sodium cerium gold selenide (Na2CeAu2Se4) [#12]
functional: r²SCAN
magnetic moment per atom: 0.00 Bohr magnetons per atom

Ti2V [P21/m]
functional: r²SCAN
magnetic moment per atom: 0.00 Bohr magnetons per atom

nickel cobalt sulfide (Ni2CoS3) [#156]
functional: r²SCAN
magnetic moment per atom: 0.00 Bohr magnetons per atom

potassium sodium iron iodide (KNaFe2I8) [#12]
functional: r²SCAN+U+rVV10
magnetic moment per atom: 0.00 Bohr magnetons per atom

intermetallic Y6NiIr [#26]
functional: r²SCAN
magnetic moment per atom: 0.10 Bohr magnetons per atom

Ba2NiPt6P [R-3m]
functional: r²SCAN
magnetic moment per atom: 0.10 Bohr magnetons per atom

Cs2TcClF5 [#107]
functional: r²SCAN
magnetic moment per atom: 0.00 Bohr magnetons per atom

cesium rubidium plutonium bromide (CsRbPuBr6) [#9]
functional: r²SCAN+U
magnetic moment per atom: 0.44 Bohr magnetons per atom

lithium protactinium tin chloride (Li2PaSnCl8) [#2]
functional: r²SCAN+rVV10
magnetic moment per atom: 0.08 Bohr magnetons per atom

Cr3SBr7 [#156]
functional: r²SCAN+U+rVV10
magnetic moment per atom: 0.82 Bohr magnetons per atom

Pb2MnTeO6 [Fm-3m]
functional: r²SCAN+U
magnetic moment per atom: 0.00 Bohr magnetons per atom

intermetallic GdZrAu2Ga2 [#187]
functional: r²SCAN
magnetic moment per atom: 1.29 Bohr magnetons per atom

La3ScSn2 [Immm]
functional: r²SCAN
magnetic moment per atom: 0.37 Bohr magnetons per atom

intermetallic Sr3LaIr8 [#160]
functional: r²SCAN
magnetic moment per atom: 0.13 Bohr magnetons per atom

Ti4GeSb2 [#140]
functional: r²SCAN
magnetic moment per atom: 0.00 Bohr magnetons per atom

yttrium nickel iridium germanide (Y2Ni3IrGe4) [#115]
functional: r²SCAN
magnetic moment per atom: 0.00 Bohr magnetons per atom

protactinium neptunium vanadium oxide (PaNpVO6) [#163]
functional: r²SCAN+U
magnetic moment per atom: 0.56 Bohr magnetons per atom

intermetallic Sr4RhGa [#15]
functional: r²SCAN
magnetic moment per atom: 0.01 Bohr magnetons per atom

strontium bismuth plutonium oxide (Sr2BiPuO6) [#12]
functional: r²SCAN
magnetic moment per atom: 0.00 Bohr magnetons per atom

RbMnAsCl6 [#149]
functional: r²SCAN+U+rVV10
magnetic moment per atom: 0.00 Bohr magnetons per atom

Co3Sb(PO4)4 [#6]
functional: r²SCAN+U
magnetic moment per atom: 0.00 Bohr magnetons per atom

Li2MnVF6 [R3]
functional: r²SCAN+U
magnetic moment per atom: 0.20 Bohr magnetons per atom

thallium lead cerium chloride (TlPbCeCl6) [#163]
functional: r²SCAN+U
magnetic moment per atom: 0.11 Bohr magnetons per atom

Ni15InAl4 [P4/mmm]
functional: r²SCAN
magnetic moment per atom: 0.22 Bohr magnetons per atom

strontium neptunium zirconium oxide (Sr2NpZrO6) [#12]
functional: r²SCAN+U
magnetic moment per atom: 0.00 Bohr magnetons per atom

LaRuAsF [#129]
functional: r²SCAN
magnetic moment per atom: 0.06 Bohr magnetons per atom

intermetallic Hf2PdAl3 [#194]
functional: r²SCAN
magnetic moment per atom: 0.21 Bohr magnetons per atom

intermetallic Ir2VGa [#123]
functional: r²SCAN
magnetic moment per atom: 0.00 Bohr magnetons per atom

intermetallic FePt6Au [#123]
functional: r²SCAN
magnetic moment per atom: 0.65 Bohr magnetons per atom

cerium silver manganese fluoride (CeAgMnF6) [#163]
functional: r²SCAN+U
magnetic moment per atom: 0.67 Bohr magnetons per atom

intermetallic CoGa2 [#70]
functional: r²SCAN
magnetic moment per atom: 0.00 Bohr magnetons per atom

vanadium nickel germanide (V12NiGe3) [#47]
functional: r²SCAN
magnetic moment per atom: 0.00 Bohr magnetons per atom